Computed values

ScMo₅ (space group #65), neutral Sc monovacancy, 36-atom supercell, Sc-rich conditions by SevenNet-0 (machine-learned potential) -> defect formation energy 2.31 eV
Sr₂In (space group #139), neutral In monovacancy, 27-atom supercell, In-rich conditions by PET-MAD-S 1.6 (machine-learned potential) -> defect formation energy 1.41 eV